At the r2SCAN+D3(BJ) level, a substitutional In impurity at the Al site (InAl) in rhombohedral AlLaO3 (1 in 8) shows a substitution energy of 5.30 eV.
At the HSE06 level, a substitutional W impurity at the Re site (WRe) (11-fold site) in rhenium phosphide Re3P4 [P-1, triclinic] (1 in 15) shows a density of states within about 0.4 eV of the Fermi level of 0.281 states/eV per atom.
At the EV93 level, Hg2AgBSe4 [I-4, tetragonal] (remark: doubtful: the gap is so narrow that the bands may be inverted) shows a hole mass (harmonic mean over directions) of 0.088 m_e.
According to LDA, the (010) surface of Ge5Si [P21/m] (4.0 Å film, hydrogen-capped) (remark: doubtful: it includes the strain energy of another functional's geometry) has a surface energy relative to the bulk and H2 molecules of 0.251 J/m².
At the PET-OMAD-S (machine-learned potential) level, a substitutional Zn impurity at the Ga site (ZnGa) in GaCd2AgS2Se2 [Pm, monoclinic] (1 in 4) shows a substitution energy of -0.10 eV.
According to PBEsol, Ru2PtGa3 [Cmmm] has a formation energy of -0.47 eV/atom.
At the N12 level, a substitutional P impurity at the S site (PS) in MoSCl3 [P-1, triclinic] (1 in 8) shows a net spin moment of the cell of 7.001 μB and a largest spin moment on one atom of 0.792 μB.
According to r2SCAN+D4, the silver sulfide AgS2 [Pa-3, cubic] has a density of states within about 0.4 eV of the Fermi level of 0.430 states/eV per atom.
According to r²SCAN, Ni8InAu3Zn4 [Immm] has a density of 11.48 g/cm³, a mean distance to the nearest neighbour of 2.584 Å, a lattice constant a of 5.504 Å, a lattice constant b of 6.868 Å, a lattice constant c of 11.00 Å and a mean distance from Au to its 12 nearest neighbours of 2.646 Å.
According to SOGGA, the (0001) surface of Nb2V3Mo2 intermetallic [R-3m, rhombohedral] (6.2 Å film) has a theoretical band gap of 0.00 eV.
According to r²SCAN, the (0 1 0) surface of hafnium titanium silicide HfTiSi [Pnma, orthorhombic] (3.6 Å film) has a density of states within about 0.2 eV of the Fermi level of 1.679 states/eV per atom.
At the MACE-MPA-0 (machine-learned potential) level, Ni6ZnGa8 intermetallic [R-3, rhombohedral] (remark: without LO-TO splitting) shows a highest zone-center phonon of 252 cm-1.
According to SevenNet-0 (machine-learned potential), ScAuAg intermetallic [P4/mmm, tetragonal] has a formation energy of -0.61 eV/atom.
According to r²SCAN, Rh substituting for Zr in ZrGeO4 [I41/a] (1 in 8) has a net spin moment of the cell of 1 μB and a largest spin moment on one atom of 0.600 μB.
According to EAM (force field), the (1 0 0) surface of MgAg2Cu intermetallic [I4/mmm, tetragonal] (6.0 Å film) has a surface energy of 0.90 J/m2.
At the BEEF-vdW level, La substituting for Y in Y3AlO [Pm-3m] (1 in 24) shows a substitution energy of 0.20 eV.